Computed values

1. Al2GeSe in I-42d: G0W0@r2SCAN (with r2SCAN's spin-orbit coupling added) minimum vertical band gap from one-shot GW with spin-orbit coupling 2.21 eV, computed Eg,dir − Eg (G0W0+SOC) 0.12 eV
2. BaYCuS3 in Cmcm: r2SCANh magnetic moment 0.00 μB/atom
3. Sr4CaO5 in I4/m: DFT (r2SCAN) E_form -3.00 eV per atom
4. sodium tellurate(VI) in P2_1/c: G0W0@r2SCAN, before the exciton computed G0W0 band gap without excitonic effects 5.12 eV
5. pyrite-type CdS2 in Pa-3: DFT (r2SCAN) highest principal lattice thermal conductivity (LTC) at 300 K from an r2SCAN phonon BTE calculation 2.84 W/mK
6. Ti2CN in R-3m: DFT (r2SCAN) TDDFT absorption depth at 30.4 nm 11.5 nm, TDDFT absorption depth at 58.4 nm 5.5 nm, TDDFT reflectance at 30.4 nm 1.29 %, TDDFT reflectance at 58.4 nm 22.8 %
7. Mg2Ga2S5 in P-3m1: Boltzmann equation in r2SCAN+rVV10 Wigner coherence term as a fraction of the total lattice thermal conductivity at 300 K (r2SCAN, Boltzmann transport) 1.84 %, κL anisotropy (max/min) at 300 K from the r²SCAN phonon BTE 9.48, lowest directional κL at 300 K (r2SCAN, phonon BTE) 1.49 W/mK, r2SCAN BTE mode-averaged phonon linewidth normalized by frequency at 300 K 1.35 %, direction-averaged lattice thermal conductivity κL at 300 K from dispersion-corrected r2SCAN 9.91 W/mK
8. Li4Ba3As4 in Immm: DFT (r2SCAN) cell volume per atom 24.4 Å^3/atom
9. (001) LaNiSi2 surface in Cmcm, without spin polarization: DFT (r2SCAN) surface energy per unit area 1.35 J m⁻²
10. Fe3CoGa in Cm: DFT (r2SCAN) bulk modulus 165 GPa
11. NiPtF6 in R-3: hybrid DFT (HSE06) computed smallest valence-to-conduction band separation at the same k-point 4.31 eV
12. Ag2MgSiS4 in I-42m, bands: hse06, direction: fastest, kelvin: 300, field: 100, length: 50, mass: 0.28: ensemble Monte Carlo (on r2SCAN's valleys corrected by HSE06, with an input set by hand) (remark: with an input chosen by hand) peak electron drift velocity 1.58 10⁷ cm/s, field strength at which the electron drift velocity rises to 90% of its maximum 87 kV/cm, threshold field Eth for peak electron velocity 120 kV/cm, electron drift velocity reduction from E_peak to 2E_peak 29 %, electron drift velocity at 100 kV/cm 1.53 10⁷ cm/s, average carrier energy for electrons under a 100 kV/cm applied field 0.193 eV
13. Sr2Pd2Ge in Fdd2: DFT (r2SCAN) magnetic moment 0.00 μB/atom
14. chalcopyrite copper aluminium ditelluride, temperature: 300, grain: 20, mass of: Al, mass: 69.7: Boltzmann equation in r2SCAN, with Al's mass set to 69.7 coherence fraction κC/(κP + κC) at 300 K from r2SCAN BTE calculations with one element's mass modified 1.07 %, 4-phonon to total scattering rate ratio τ_4ph⁻¹/τ_tot⁻¹ for heat-carrying modes with one element's mass rescaled (phonon BTE, r2SCAN, 300 K) 16.2 %, phonon MFP at 50% κL accumulation at 300 K from the r2SCAN BTE with the atomic mass of one element modified 187.2 nm, BTE-calculated LTC along the a axis at 300 K using r2SCAN with one element assigned a different mass 10.94 W/mK, κL along b at 300 K (r2SCAN, phonon BTE, modified mass for one element) 10.94 W/mK, r²SCAN Boltzmann transport lattice thermal conductivity κ_lat along c at 300 K with an artificial mass for one element 11.08 W/mK
15. DyFe4B in P6/mmm: DFT (r2SCAN) E_form -0.18 eV per atom
16. Zn2Ge2AsP3 in C2: DFT (r2SCAN) aa component of the lattice thermal conductivity tensor at 300 K (BTE with r2SCAN force constants) 27.49 W/mK, κ_lat,b (300 K, BTE, r2SCAN) 25.81 W/mK, c-axis κ_lat at 300 K from first-principles Boltzmann transport (r²SCAN) 29.73 W/mK, r2SCAN BTE mean free path Λ50 at 50% thermal conductivity accumulation at 300 K 360.3 nm, average lattice thermal conductivity κL at 300 K without isotope scattering (Boltzmann transport equation, r2SCAN) 29.47 W/mK, Γ_4ph/Γ_total of heat-carrying phonons (r2SCAN, 300 K) 7.32 %